Computed values

Compound & System & Theory & Mean Born effective charge on Ga atoms [e] & Mean Born effective charge on Hf atoms [e] & Mean Born effective charge on Zr atoms [e] & Mean Born effective charge on O atoms [e] \\
\hline
O-deficient, Ga-doped monoclinic Hf$_{0.5}$Zr$_{0.5}$O$_{2}$ (P21/c), 6.25% of cation sites holding Ga and 1.56% of O sites empty for charge neutrality & epitaxially strained to the (111) plane of the polar phase at +3% biaxial strain, in its own lowest-energy orientation, single Hf$_{15}$Zr$_{15}$Ga$_{2}$O$_{63}$ SQS & r2SCAN+rVV10 & 3.50 & 5.16 & 5.25 & -2.59 \\
polar orthorhombic (Pca21) Hf0.5Zr0.5O2 with Ga on 12.5% of the cation sites and compensating vacancies on 3.12% of the O sites & (001) film at -2% biaxial strain, one quasi-random Hf14Zr14Ga4O62 cell & r2SCAN+rVV10 & 3.46 & 5.16 & 5.26 & -2.58 \\